At the phonons at Γ and the response to a field (r2SCAN+rVV10) level, GeKSb [P6<sub>3</sub>mc] (temperature: 300, bands: hse06, carriers: electrons, doping: 19) shows a relative permittivity ε<sub>r</sub> (static, AMSET input) of 12.0 and an effective polar optical phonon energy ħω_po of 17 meV.
At the phonons at Γ and the response to a field (r2SCAN) level, LiCuAs2 [Pna21] (temperature: 900, bands: hse06, carriers: electrons, doping: 19) shows a relative permittivity ε<sub>r</sub> (static, AMSET input) of 18.9 and an effective polar optical phonon energy ħω_po of 28 meV.
According to phonons at Γ and the response to a field (r2SCAN), Ba<sub>2</sub>O<sub>8</sub>Pb<sub>3</sub> [C2/m] (temperature: 900, bands: hse06, carriers: electrons, doping: 19) has a relative permittivity ε<sub>r</sub> (static, AMSET input) of 11.7 and an effective polar optical phonon energy ħω_po of 48 meV.
According to phonons at Γ and the response to a field (r2SCAN+rVV10), HgTe<sub>5</sub> [P3<sub>2</sub>21] (temperature: 300, bands: hse06, carriers: electrons, doping: 19) has a relative permittivity ε<sub>r</sub> (static, AMSET input) of 35.8 and an effective polar optical phonon energy ħω_po of 11 meV.
At the phonons at Γ and the response to a field (r2SCAN) level, Cs<sub>2</sub>Cu<sub>7</sub>Nb<sub>3</sub>Te<sub>12</sub> [Imm2] (temperature: 300, bands: hse06, carriers: electrons, doping: 19) shows a relative permittivity ε<sub>r</sub> (static, AMSET input) of 9.0 and an effective polar optical phonon energy ħω_po of 8 meV.
According to phonons at Γ and the response to a field (r2SCAN+rVV10), HgSSeZn [R3m] has a relative permittivity ε<sub>r</sub> (static, AMSET input) of 14.1 and an effective polar optical phonon energy ħω_po of 22 meV.
According to phonons at Γ and the response to a field (r2SCAN+rVV10), CuPdSe2Cl [Pnma] (temperature: 600, bands: hse06, carriers: electrons, doping: 19) has a relative permittivity ε<sub>r</sub> (static, AMSET input) of 16.8 and an effective polar optical phonon energy ħω_po of 19 meV.
At the phonons at Γ and the response to a field (r2SCAN+rVV10) level, tetragonal InSe<sub>2</sub>Tl [I4/mcm] (temperature: 600, bands: hse06, carriers: electrons, doping: 19) shows a relative permittivity ε<sub>r</sub> (static, AMSET input) of 29.1 and an effective polar optical phonon energy ħω_po of 12 meV.
At the phonons at Γ and the response to a field (r2SCAN+rVV10) level, In2GaAlSiTe4 [P-3m1] shows a relative permittivity ε<sub>r</sub> (static, AMSET input) of 10.2 and an effective polar optical phonon energy ħω_po of 24 meV.
At the phonons at Γ and the response to a field (r2SCAN+rVV10) level, Rh<sub>2</sub>Se<sub>4</sub>Zn [Fd-3m] (temperature: 600, carriers: electrons, doping: 19) shows a relative permittivity ε<sub>r</sub> (static, AMSET input) of 15.3 and an effective polar optical phonon energy ħω_po of 20 meV.
According to phonons at Γ and the response to a field (r2SCAN), Pt<sub>3</sub>S<sub>2</sub>Se [P4<sub>2</sub>/mmc] (temperature: 900, bands: hse06, carriers: holes, doping: 19) has a relative permittivity ε<sub>r</sub> (static, AMSET input) of 14.5 and an effective polar optical phonon energy ħω_po of 13 meV.
According to phonons at Γ and the response to a field (r2SCAN+U+rVV10), SrNiO3 [C2/m] (temperature: 600, bands: hse06, carriers: electrons, doping: 19) has a relative permittivity ε<sub>r</sub> (static, AMSET input) of 18.1 and an effective polar optical phonon energy ħω_po of 41 meV.